Computed values

Q: What does r²SCAN+rVV10 with the gap of HSE06, with independent particles give for ordered Sb2Te0.5Se2.5 [P21]?
A: The film's extinction coefficient k at 365 nm is 2.47 and the film's refractive index n at 365 nm is 3.82.

Q: What does r²SCAN+rVV10, for one domain at 0 K give for ordered NaSn0.5Ge0.5I1.5Br1.5 [R3]?
A: The size of the longitudinal piezoelectric coefficient d along c is 65.2 pC/N.

Task: estimate the Boltzmann equation in PET-OMat, on a structure that the potential relaxed and DFT didn't result for CrBO3 [R-3c] (temperature: 300).
Answer: mean width of the phonons, as a share of their frequency, at 300 K by the Boltzmann equation in a learned potential 0.51 %, share of the lattice thermal conductivity that is tunnelling between modes at 300 K by the Boltzmann equation in a learned potential 0.89 %, share of the heat-carrying phonons' scattering that is by four-phonon collisions at 300 K by the Boltzmann equation in a learned potential 3.3 % and free path beyond which half of the heat is carried at 300 K by the Boltzmann equation in a learned potential 81.4 nm

Task: estimate the HSE06 hybrid DFT result for CuPt-ordered Ga0.5Al0.5As [R3m].
Answer: lattice thermal conductivity in its best direction at 300 K by the Boltzmann equation in HSE06 46.44 W/(m K)

Task: estimate the DFT (PBEsol) result for BaN4 (barium nitride) [I4/mmm] (wavelength: 532, thickness: 10).
Answer: contrast of the reflectance between polarisations at 532 nm 26 points

Task: estimate the r2SCAN meta-GGA result for ScZr2N3 (scandium zirconium nitride) [P-3m1].
Answer: net magnetic moment 0.00 μB per atom

Q: What does HSE06 hybrid DFT give for Cs2TlCdGaSe4 [P212121]?
A: The formation energy is -0.96 eV per atom.

Q: What does r²SCAN+rVV10 give for the (11-20) surface of cinnabar-type HgSe [P3121]?
A: The surface energy is 0.37 J/m².

Q: What does strained cells' levels (r²SCAN, without spin-orbit coupling) give for AgScTe2 [C2/m]?
A: The electrons' deformation potential is 1.2 eV.

Q: What does r²SCAN+rVV10 give for ThFeCo3Sn3Sb9 [R3]?
A: The net magnetic moment is 0.00 μB per atom.

Q: What does r2SCAN meta-GGA give for the (011) surface of BaCdTe2 (barium cadmium telluride) [P21/c]?
A: The surface energy is 0.31 J/m².

Task: estimate the r2SCAN meta-GGA result for the (101) surface of BeGeP2 [I-42d].
Answer: surface energy 1.16 J/m²

Q: What does r2SCAN meta-GGA give for V2B3 (vanadium boride) [Cmcm]?
A: The density is 5.42 g/cm³, the energy above competing phases is 2 meV/atom, the cohesive energy is 6.43 eV/atom and the states at Fermi level is 0.39 per eV per atom.

Q: What does r2SCAN meta-GGA give for Pt8Zn3Si5 (platinum zinc silicide) [Pm]?
A: The net magnetic moment is 0.00 μB per atom.

Q: What does HSE06 hybrid DFT give for MgBeSiO4 [R3]?
A: The calculated least direct gap is 6.97 eV.

Q: What does DFT (PBEsol) give for ScMnCo4Al2 [P4/mmm]?
A: The shear modulus is 100 GPa and the Young's modulus is 255 GPa.

Task: estimate the r²SCAN+rVV10 result for the (10-17) surface of MoAs2Te2 [P63/mmc] (remark: may be polar).
Answer: surface energy 0.71 J/m²

Task: estimate the r²SCAN+rVV10 result for CsSbAs [Fmmm].
Answer: net magnetic moment 0.00 μB per atom

Task: estimate the HSE06+D3 result for SbSiTe3 [P-31m].
Answer: volume 29.8 Å³ per atom

Task: estimate the HSE06 hybrid DFT result for CaB2O4 [Pbcn].
Answer: calculated band gap 7.23 eV

Q: What does r2SCAN meta-GGA give for TlAgBi2SnS5 [R3m]?
A: The calculated least direct gap is 0.53 eV.

Task: estimate the r²SCAN+rVV10 result for Y(O2)F [P-6m2].
Answer: net magnetic moment 0.00 μB per atom

Q: What does HSE06 hybrid DFT give for Fe2CoAs2P4 [P21/c]?
A: The calculated band gap is 1.03 eV.

Q: What does r2SCAN meta-GGA give for the Ca-Mg-Ru compound Ca4MgRu [F-43m]?
A: The density is 2.61 g/cm³, the energy above competing phases is 77 meV/atom, the cohesive energy is 2.69 eV/atom and the states at Fermi level is 0.41 per eV per atom.